Simulation summary

Compound & Symmetry & System & Theory & Remark & Result \\
\hline
β-Ga2O3 & - & point defect Zn_{Ga}, 4i site, CN = 4 (O), mean d = 1.85 Å & HSE06 & a lower state may be missing; a further charge may be stable; not checked against measurements & most positive stable charge 1 e; minimum stable charge q_min -1 e \\
ordered In0.75Al0.25As & P-43m, No. 215 & point defect Ta_{i}, ordered alloy & HSE06 & a lower state may be missing; a charge may not be stable; a further charge may be stable; this method missed its lab check & most positive stable charge 5 e \\
rhombohedral AlF3 & - & point defect Y_{Al} & r²SCAN with HSE06 band edges & - & most positive stable charge 1 e; minimum stable charge q_min 0.00 e \\
rutile SnO2 & - & point defect Rh_{Sn} & HSE06 & - & most positive stable charge 1 e; minimum stable charge q_min -1 e \\
zinc-blende InAs & F-43m & interstitial Na & HSE06 & a lower state may be missing; this method missed its lab check & most positive stable charge 1 e; minimum stable charge q_min 0.00 e \\
zinc-blende CdTe & F-43m & Pt on Cd's site & DD-RSH-CAM & - & most positive stable charge 1 e \\
wurtzite ZnO & - & point defect Pd_{i} & r²SCAN with HSE06 band edges & a lower state may be missing; a further charge may be stable; a charge may not be stable & most positive stable charge 3 e \\
CuAu-ordered Ga0.5Al0.5As & P-4m2, No. 115 & point defect Cu_{i}, ordered alloy & DD-RSH-CAM & a lower state may be missing; this method missed its lab check & most positive stable charge 1 e; minimum stable charge q_min 0.00 e \\
ordered Ge0.25Si0.75 & P-4m2, No. 115 & point defect Re_{Ge}, ordered alloy & r²SCAN with HSE06 band edges & this method missed its lab check & most positive stable charge 0.00 e; minimum stable charge q_min -1 e \\
P substituting for S beside an empty S site in the other S sublayer of an unsupported 2H-MoS2 monolayer & - & - & dielectric-dependent range-separated hybrid r²SCAN & - & stable charge state, max. 1 e; most negative thermodynamically stable charge -1 e \\
monoclinic ZrO2 & P21/c, No. 14 & point defect P_{O}, at the 4e position, surrounded by 3 zirconium and 1 oxygen atoms averaging 2.21 Å away & r²SCAN with HSE06 band edges & a further charge may be stable; this method missed its lab check & most positive stable charge 5 e; minimum stable charge q_min -1 e \\
alpha-As2Te3 & C2/m & Si on Te's site, on the 4i site with 3 As neighbours at a mean 2.82 Å & HSE06 & a further charge may be stable; a lower state may be missing; this method missed its lab check & most positive stable charge 0.00 e; minimum stable charge q_min -2 e \\